{"formula": "alpha-Bi2Se3", "case": "As_{i} center, atoms exchanged with reservoirs of the pure elements", "xc": "HSE", "remark": "a lower state may be missing; not checked against measurements", "formation energy ΔEf with the Fermi level at the center of the bandgap [eV]": 1.14, "energetically most favorable charge state, Fermi level halfway between VBM and CBM [e]": 3, "defect formation energy of the +3 charge state for EF at the valence band edge [eV]": -0.12, "defect formation energy of the -1 charge state for EF at the valence band edge [eV]": 3.00}